Simulation summary

CoPd7 in Fm-3m, cubic / r2SCAN meta-GGA / interband ε_2 at 0.5 eV 74 / interband ε_2 at 0.75 eV 48 / interband ε_2 at 1 eV 43 / interband ε_2 at 1.25 eV 34 / interband ε_2 at 1.5 eV 27 / interband ε_2 at 2 eV 18